OsO₂F₄ (No. 169) by TASK -> average electron effective mass 4.68 m_e
Cd₃Hg₃SSe₅ (No. 8) by Stillinger-Weber (force field) -> isotropic shear modulus μ (Hill approximation) 25.63 GPa, VRH-averaged elastic modulus E 66.37 GPa, Poisson's ratio (Voigt–Reuss–Hill average) 0.295, longitudinal wave velocity of the polycrystalline aggregate 3.573 km s⁻¹, transverse sound velocity v_t of the polycrystalline aggregate 1.928 km s⁻¹, Debye temperature (elastic) 212.5 K
PbBe₂ZnSe₄ (No. 6) by SevenNet-l3i5 (machine-learned potential) -> heat of formation -0.5 eV per atom
Pd₆AgAuZn₄ (No. 139) by DFT-r2SCAN -> calculated E_gap 0.0 eV
Ta₃WS₆ (No. 146) by DFT-r2SCAN (remark: doubtful: it includes the strain energy of another functional's geometry) -> heat of formation -0.9 eV per atom
InSnSb (No. 160) by PET-OMAD-S (machine-learned potential) -> isotropic shear modulus μ (Hill approximation) 13.62 GPa, VRH-averaged elastic modulus E 36.06 GPa, single-crystal elastic constant C11 48.04 GPa, single-crystal elastic constant C12 26.08 GPa, single-crystal elastic constant C13 28.78 GPa, single-crystal elastic constant C33 43.58 GPa
corundum-type In2O3 (R-3c), -1.5% uniaxial strain along [1-100] by PET-MAD-S 1.6+D3(BJ) (machine-learned potential) -> strain energy 1.852 meV/atom, uniaxial stress σ (positive in tension) -3.074 GPa
V₄Ru₃Co (No. 123) by DFT-PBEsol -> density of states N(E) averaged over approximately E_F ± 0.2 eV 1.297 states/eV per atom, spin polarization near the Fermi level -13.85 %, maximum site-projected spin moment 0.965 Bohr magnetons
MoAu2 (P6/mmm) by DFT-PBEsol -> magnetic moment 0.1 Bohr magnetons per atom
InAlTe₂ (No. 140), I4/mcm starting geometry by DFT (LDA) -> atomic volume 28 Å3/atom
B6As5Sb (Pm), -2% biaxial strain in the (100) plane by GLLB-SC -> average electron effective mass 0.30 m_e
V₂Re₂Se₅Te₃ (No. 156) by rev-vdW-DF2 -> density ρ 7.961 g/cm^3, average nearest-neighbour interatomic distance 2.575 angstrom, lattice constant a 3.412 angstrom, unit cell dimension c 25.89 angstrom, mean distance between the vanadium site and the 6 closest atoms 2.550 angstrom